DFT results

At the r2SCAN+rVV10, against HSE06's band edges level, an interstitial O atom (O_i) in Br1 Ho1 Se1 in Pmmn, No. 59 (remark: 4f levels left out) shows an acceptor charge transition level referenced to the VBM of 1.74 eV and an ionisation energy of the defect's deepest level with respect to the closer band edge of 1.42 eV.
According to DFT (r2SCAN), Mn2RhPb3 in Cmmm has a maximum atomic magnetic moment μ_max of 3.93 μ_B, a Js of 0.00 T, an absolute DOS spin polarization at EF of 0.00 % and a lowest energy among non-FM spin configurations, referenced to FM of -38 meV per magnetic atom.
At the r2SCAN, against HSE06's band edges level, interstitial Mg in AgZn3InS5 in P1 shows a donor ionization energy ΔED from the conduction band edge of 0.56 eV and an ionisation energy of the defect's deepest level with respect to the closer band edge of 0.56 eV.
According to DFT (r2SCAN), Ba3 O9 Ru2 in R-3c, No. 167 has a volume of 14.4 Å³ per atom.
According to DFT (r2SCAN), Ba1 Nb2 O6 in Pbam, No. 55 has a G of 61 GPa and an E of 158 GPa.
According to DFT (r2SCAN), Dy1 F7 Hf1 in P2_1, No. 4 has a ρ of 5.73 g cm⁻³ and an E_hull (compound itself excluded from the hull) of 15 meV per atom.
At the DFT (r2SCAN) level, Os1 Si1 Zr1(112) surface in Pnma, No. 62 shows a work function Φ of 4.27 eV.
According to rev-vdW-DF2, Co1 La1 Si1 in P4/nmm, No. 129 has a computed bandgap energy of 0.00 eV.